At the rMS-RPBEl level, InAl3As2P2 [P3m1, trigonal] shows a formation energy from the elements of -0.47 eV/atom.
According to HSE06, Cd4SeTe3 [Pm, monoclinic] ((001) plane strained biaxially by -1.5%, remaining dimensions unchanged) has a frequency of the lowest Γ-point optical mode (negative values denote imaginary frequencies) of 27.40 1/cm.
At the r2SCAN level, Sn3Ge6Si [R3m, rhombohedral] shows a frequency of the lowest Γ-point optical mode (negative values denote imaginary frequencies) of 36.10 1/cm.
According to PBEsol, TaNb2RuN4 [P3m1, trigonal] has a formation energy from the elements of -0.76 eV/atom.
According to PET-OMat-S (machine-learned potential), Pd5Tl [Cmmm] has a V/N of 16.4 Å³ per atom.
According to LDA, AsSCl [P3m1, trigonal] has an electron band mass of 0.46 mₑ.
At the r2SCAN level, In6AsP3Sb2 [P1] shows a mass per unit volume of 5.235 g/cm³, an average nearest-neighbor distance of 2.611 angstrom, a lattice parameter a of 7.532 angstrom, a b-axis lattice constant of 7.533 angstrom, a unit cell dimension c of 7.534 angstrom and a ⟨dNN⟩ (In site, 4-fold coordination) of 2.667 angstrom.
According to r2SCAN+rVV10, Hf2ZrSe4Te2 [P3m1] (remark: without LO-TO splitting) has a highest phonon wavenumber at q = 0 (without LO–TO splitting) of 251 1/cm.
According to PBEsol+SOC, W2MnSe4Te2 [P3m1, trigonal] (remark: not the ground state) has a net magnetization of 0.23 μ_B/atom.
According to LDA, HfZrO4 [I-4m2, tetragonal] ((001) plane strained biaxially by +1.5%, remaining dimensions unchanged) has a theoretical minimum direct band gap of 4.053 eV.
At the HSE06+D3(BJ) level, TiSnPtS6 [R3, rhombohedral] (at a pressure of 2 GPa) shows a theoretical minimum direct band gap of 1.338 eV.
According to r2SCAN, Ti4CdAg [P4/mmm] has a density of states within about 0.2 eV of the Fermi energy of 0.665 states/eV per atom, an isotropically averaged Drude plasma energy of 3.074 eV, an ωp (basal plane) of 2.796 eV, an ωp ∥ c of 3.565 eV, a directionally averaged resistivity–mean free path product of 20.23 10⁻¹⁶ Ω m² and a ρ0λ within the basal plane of 22.47 10⁻¹⁶ Ω m².
According to PBEsol, ZrHfNiSi3 [Amm2, orthorhombic] (remark: without LO-TO splitting) has a highest phonon wavenumber at q = 0 (without LO–TO splitting) of 377 1/cm.
At the PBEsol level, CaAg2GaGe [I4mm] shows a mass per unit volume of 6.646 g/cm³, an average nearest-neighbor distance of 2.665 angstrom, a lattice parameter a of 4.341 angstrom, a unit cell dimension c of 10.56 angstrom and a ⟨dNN⟩ (Ca site, 16-fold coordination) of 3.359 angstrom.
At the PBEsol level, Rb5AuO2Te [P4/mmm, tetragonal] (remark: doubtful) shows a harmonic average of the effective mass of holes over crystal directions of 1.971 mₑ.
At the PBEsol level, ZrRhPdAu [Pmmm, orthorhombic] shows a formation energy from the elements of -0.75 eV/atom.
At the r2SCAN level, CaAsN [P21/m, monoclinic] shows a frequency of the lowest Γ-point optical mode (negative values denote imaginary frequencies) of 87.07 1/cm.
At the SevenNet-l3i5 (machine-learned potential) level, Sr2ZrTiN4 [P4mm] shows a bulk modulus of 110 GPa.
At the PBEsol level, BaZnGaSn2 [I-4m2, tetragonal] shows a mass per unit volume of 6.497 g/cm³, an average nearest-neighbor distance of 2.939 angstrom, a lattice parameter a of 4.937 angstrom, a unit cell dimension c of 10.69 angstrom and a ⟨dNN⟩ (Zn site, 4-fold coordination) of 2.764 angstrom.
At the LAK level, MgTiRhAl [F-43m, cubic] shows a formation energy from the elements of -0.61 eV/atom.
At the PBEsol level, HfAuIn [F-43m, cubic] (biaxially strained by -1% in the (001) plane) shows a V/N of 21.6 Å³ per atom.
At the LDA level, rock-salt InAs [Fm-3m] (+1% biaxial strain in the (001) plane) shows a theoretical VBM–CBM gap of 0.00 eV. Measurements on unstrained InAs (sphalerite, F-43m) find a band gap of 0.36 eV (at Γ).
At the SevenNet-l3i5 (machine-learned potential) level, KNa2POS3 [Cm, monoclinic] shows a V/N of 22.8 Å³ per atom.
At the PET-OMat-S (machine-learned potential) level, InGaAsSb [P-4m2, tetragonal] (remark: without LO-TO splitting) shows a highest phonon wavenumber at q = 0 (without LO–TO splitting) of 222 1/cm.